Calculations on Hf4InAlC2 [P-3m1] with DFT (r2SCAN) yield a spectral reflectance R(λ) at 450 nm of 45 %, a spectral reflectance R(λ) at 550 nm of 45 %, a spectral reflectance R(λ) at 633 nm of 51 % and a spectral reflectance R(λ) at 650 nm of 51 %.